Simulation summary

1. Ga7Te8Cl5 [P1]: HSE06 calculated minimum direct band gap 1.38 eV, bandgap calculated with spin–orbit coupling (SOC) 1.27 eV